{"compound": "bare TiO2(110) in the rutile structure", "system": "ordered monolayer of the thiol C12H23F3S (R-SH → RS* + H*, R = 12,12,12-trifluorododecyl, H* on a surface anion)", "method": "optB88-vdW on rev-vdW-DF2 geometries", "remark": "not checked against measurements; sensitive to the slab's thickness; a small difference, which magnifies errors; at one density or more, not every molecule is bonded to the surface; at one density or more, protons moved, so the layer isn't quite the equation's product", "reaction energy per added molecule (on going from 3.49 to 3.92 per nm², negative if favourable) [eV]": -1.5}
{"compound": "beta-gallium(III) oxide", "space_group": "C2/m", "system": "Cd-on-Ga substitution, charge +1, spin 1, on the Ga site with 6 O at a mean 2.00 Å, about Cs symmetry, nucleus: O with 3 Ga at 1.88 to 2.04 Å and 1 Cd at 2.20 Å, 2.78 Å from the atom with the most spin, mean of 2 alike", "method": "PBEsol on HSE06 geometries", "isotropic ¹⁷O hyperfine coupling a [MHz]": -7.41, "axial ¹⁷O hyperfine coupling b (A∥ = a + 2b) [MHz]": -10.6, "quadrupole coupling eQVzz/h of ¹⁷O [MHz]": -1.96, "net spin on the atom (in its Voronoi cell) [electrons]": 0.131}
{"compound": "pristine GaN(10-10)", "system": "ordered monolayer of the thiol C6H5F9S (R-SH → RS* + H*, R = 1H,1H,2H,2H-perfluorohexyl, H* on a surface anion), 2.43 molecules/nm², 2 per cell", "method": "rev-vdW-DF2", "remark": "not checked against measurements", "reaction energy per molecule (from the uncoated surface and the gas, negative if favourable) [eV]": -3.11, "reaction energy per area (from the uncoated surface and the gas, negative if favourable) [eV/nm²]": -7.6}
{"compound": "HCOOH(ads) → COOH(ads) + H(ads) on Mo(321) at a C6H6 precoverage of 1.2 nm⁻²", "system": "simulation cell of 1.67 nm² in the surface plane", "method": "harmonic transition-state theory on rev-vdW-DF2", "remark": "this method missed its lab check on clean surfaces' barriers", "log10 of the forward rate constant in s⁻¹ (200 °C)": 10.8, "log10 of the forward rate constant in s⁻¹ (300 °C)": 11.2, "log10 of the forward rate constant in s⁻¹ (400 °C)": 11.4, "log10 of the backward rate constant in s⁻¹ (300 °C, per site at unit coverages)": 4.7}
{"compound": "Si–O bond cleavage in SiF3-OGa(OH)2(H2O) (gallium silicate cluster model) by HF2⁻ in aqueous solution", "system": "1 M etchant, 3 more waters treated explicitly, associative channel", "method": "ωB97M-V/C-PCM//B3LYP-D4", "remark": "this method missed its lab check; includes the metal's uptake of water; the metal may hold too few waters; forms with a further bridge, which can be much lower, were left out", "Gibbs energy of the reactant complex relative to the separated reactants (25 °C) [kJ/mol]": -19.4, "Gibbs energy of the first transition state relative to the separated reactants (Si-F forms and H transfer, 25 °C) [kJ/mol]": 0.1, "Gibbs energy of the first intermediate relative to the separated reactants (adduct, 25 °C) [kJ/mol]": -39.5, "Gibbs energy of the second intermediate relative to the separated reactants (adduct, 25 °C) [kJ/mol]": -37.6, "Gibbs energy of the third transition state relative to the separated reactants (Si-F forms and H transfer, 25 °C) [kJ/mol]": -24.6, "Gibbs energy of the third intermediate relative to the separated reactants (adduct, 25 °C) [kJ/mol]": -70.4}
{"compound": "Al2O3/As-terminated In0.5Ga0.5As(001)", "system": "added As atom (bonded to 3 As at 2.46 to 2.48 Å; 8.1 Å into the In0.5Ga0.5As from the interface) at As on Ga's site with added H (charge +1; 8.8 Å into the In0.5Ga0.5As from the interface) in a stack", "method": "HSE06 ΔSCF", "remark": "atoms' shifts narrowly missed their lab check; one small model of the interface; the alloy is an ordered stand-in", "core-level As 3d binding-energy shift (relative to the mean line inside the In0.5Ga0.5As without the defect) [eV]": 1.33}
{"compound": "an O vacancy near the interface of amorphous ZrO2 on amorphous SiO2", "system": "0.3 Å into the amorphous SiO2 from interface 2, at a site bonded to 1 Si + 2 Zr", "method": "HSE06", "remark": "one site in one model; includes a wider rearrangement of the stack; this method missed its lab check; includes rebonding", "mass-weighted displacement ΔQ between the charge states (+2/0) [amu^½ Å]": 15.0}
{"compound": "hydroxylated α-Al2O3(0001), with 15.3 bridging OH per nm²", "system": "reaction O-H* + O-TaCl4* → (O)2TaCl3* + HCl (later ligand exchange; following O-H* + TaCl5 → O-TaCl4* + HCl; the grafted Ta is bonded to one O and two OH of the surface), 1.37 nm² cell", "method": "transition-state theory on r2SCAN+rVV10", "remark": "this method missed its lab check on barriers; a higher saddle may lie on the way; the products lie above the transition state", "log10 of the rate constant of crossing the barrier in s⁻¹ (100 °C)": 6.1, "log10 of the rate constant of crossing the barrier in s⁻¹ (200 °C)": 7.5, "log10 of the rate constant of crossing the barrier in s⁻¹ (300 °C)": 8.4, "log10 of the rate constant of crossing the barrier in s⁻¹ (400 °C)": 9.1}